Computed values

formula  symmetry  system  functional  calculated width of the largest electronic gap close to E<sub>F</sub> [eV]  calculated highest occupied to lowest unoccupied eigenvalue gap [eV]
ordered Mg<sub>2</sub>Ge<sub>0.5</sub>Sn<sub>0.5</sub>O<sub>4</sub>  P3m1  magnesium-site zinc (ZnMg) (site 2 of 2), site fraction 1/8  HSE  3.914  3.914